Computed values

We ran hybrid DFT (HSE06) on Zn2GeAs3 (space group Cm, monoclinic) (remark: doubtful: it includes the strain energy of another functional's geometry) and found that its formation energy is -0.15 eV per atom. We ran PET-MAD-S 1.6 (machine-learned potential) on Sb7GaP2As6 (space group Pmm2, orthorhombic) (remark: doubtful: it relaxed to a cell whose proportions differ from the given one's by over 8%) and found that its formation energy is 0.21 eV per atom. When CaNiBr6 (space group R-3, rhombohedral) is calculated with SCAN+rVV10, the formation energy is -1.14 eV per atom. We ran DFT (PBEsol) on Rb2K2ZnBi2 (space group R-3m, rhombohedral) and found that its formation energy is -0.34 eV per atom.